Calculated properties

| crystal | symmetry | system | theory | remark | result |
|---|---|---|---|---|---|
| zinc-blende GaAs | F-43m | B on Ga's site next to Ga on As's site, charge -1, spin 1/2, about Cs symmetry, nucleus: As with 4 Ga at 2.46 Å, 8.01 Å from the atom with the most spin, mean of 2 alike | hybrid DFT (HSE06) | rough, as it's sensitive to the k-mesh | quadrupole coupling constant e²qQ/h of ⁷⁵As -7.66 MHz; nuclear quadrupole coupling asymmetry η 0.72 |
| TaN | Fm-3m | free-standing 0.47 nm thick (110) film, 3 atomic layers, 300 K, current along [001] | DFT (r2SCAN) | not checked against measurements; magnetic here, unlike the bulk, perhaps spuriously; functionals differ widely on its moments; another spin state competes | ballistic conductance per unit width G/W 5.63 G₀/nm; area-specific ballistic conductance G_bal/A 0.935 ×10¹⁵ S/m²; specific ballistic conductance (G/A) divided by its bulk value 0.629; relative conductivity σ/σ_bulk (constant-τ approximation, same τ for both) 0.439; percentage of ballistic conductance carried by majority-spin electrons 50 % |
| hydroxylated α-cristobalite SiO2(101) (single silanols, 4.9 OH/nm²) | - | Al atom (bonded to 3 I, and to O of the surface) of intact adsorbed AlI3, surface coverage 0.61 nm⁻² | r2SCAN ΔSCF on r2SCAN+rVV10 geometries | its lab check passed, but had no case like this; its calibration, in a metal, may not carry over | E_B(Al 2p3/2) (adsorbate-free surface E_vac = 0, calibrated to one experimental line) 80.88 eV |
| pristine TiN (100) facet | - | In atom (bonded to 3 Cl) of intact adsorbed InCl3, surface coverage 0.86 nm⁻² | r2SCAN ΔSCF on r2SCAN+rVV10 geometries | its lab check passed, but had no case like this; partly dissociated, with a bond stretched by over 18%; its calibration, in a metal, may not carry over; a charge-transfer final state, so the main line may lie higher | In 3d5/2 core-level binding energy (CLBE, Fermi-level reference, aligned to one measured peak) 445.22 eV |